Computed values

| formula | case | method | remark | result |
|---|---|---|---|---|
| amorphous In-Ga-Zn oxide (In:Ga:Zn = 2:1:3) | O atom (bonded to 2 In and 2 Zn; 2.41 Å from the defect) at interstitial H (charge -1; as H on metal; nearest metals Zn at 1.6 Å, Zn at 1.9 Å, Zn at 2.1 Å, Zn at 2.3 Å and Zn at 3.0 Å) | LAK on r2SCAN geometries | such values missed their lab check; a learned potential made the glass; usually not the lowest form at this charge; the sign means little, as η is near 1 | ¹⁷O quadrupole coupling C_Q (eQV_zz/h) -2.96 MHz |
| amorphous mixed oxide of indium, gallium and zinc in the atomic proportions 2:1:1 | O atom (bonded to 1 In, 1 Ga and 2 Zn at 1.87 to 2.13 Å), pristine, quenched model 6 | r2SCAN | such values missed their lab check; a learned potential made the glass | ¹⁷O quadrupole coupling C_Q (eQV_zz/h) 2.57 MHz; η (EFG) 0.83 |
| amorphous In-Ga-Zn oxide (In:Ga:Zn = 2:3:1) | O atom (bonded to 2 In and 1 Ga at 1.87 to 2.20 Å), defect-free, quenched sample 1 | LAK on r2SCAN geometries | such values missed their lab check; a learned potential made the glass | ¹⁷O quadrupole coupling C_Q (eQV_zz/h) 4.96 MHz |
| reduced-density amorphous InGaZnO4 (ρ = 5.24 g cm⁻³) | O atom (bonded to 1 In, 1 Ga and 1 Zn; 2.86 Å from the defect) at an O vacancy holding two H (charge 0; as two H on metals; the missing O was bonded to 2 Ga and 2 Zn; nearest metals Ga at 1.8 Å, Zn at 2.1 Å, Ga at 2.7 Å, Zn at 2.7 Å and Zn at 3.6 Å) | r2SCAN | such values missed their lab check; a learned potential made the glass; includes a lasting rearrangement of the glass; the sign means little, as η is near 1 | ¹⁷O quadrupole coupling C_Q (eQV_zz/h) -3.85 MHz; η (EFG) 0.96 |